[r2SCAN] BaAgSi2P3 (P21/m): mean bond length between the Ag site and its 3 nearest neighbours = 2.503 angstrom